Crystal, System, Method, Remark, Result
SiBr2I2 adsorbed on Si-terminated TaSi2(10-12), -, rev-vdW-DF2, this method missed its lab check, "adsorption energy (negative values indicate binding) -0.67 eV; formation energy referenced to gas-phase HBr, SiH4, HI and H2 -3.49 eV"
one Cl atom replacing one O atom in amorphous In-Ga-Zn oxide (In:Ga:Zn atomic ratio 10:1:1), "Fermi level at the conduction band edge, reference states ½Cl2 and ½O2, oxygen site with original nearest neighbors Ga (1.86 Å) and In (2.18, 2.24, 2.28 Å)", r²SCAN, a learned potential made the glass; not checked against measurements; one site in one model; includes a lasting rearrangement of the glass, energy of formation for charge state +1 1.52 eV
InGaZnO4 quenched into the amorphous state at 270 K ps⁻¹, "Zn atom (bonded to 5 O; 3.88 Å from the defect) at an O vacancy (charge 0; the missing O was bonded to 1 In, 1 Ga and 2 Zn; nearest metals Ga at 1.5 Å, Zn at 1.8 Å, In at 2.3 Å, Zn at 2.6 Å and Ga at 3.4 Å)", HSE06 on r2SCAN geometries, such values missed their lab check; a learned potential made the glass; the structure isn't a minimum in HSE06; includes a lasting rearrangement of the glass, electric quadrupole interaction constant C_Q(⁶⁷Zn) 18.1 MHz
abstraction MoO2F2(g) + SiH3(g) → MoO2F(g) + SiH3F(g), -, ωB97X-D3(BJ), -, "reacting Mo-F bond length in reactant 1 1.84 Å; Mayer bond index for the Mo-F bond that reacts in the first reactant 0.82; q(Mo) (Hirshfeld, reactant 1) 1.10 e"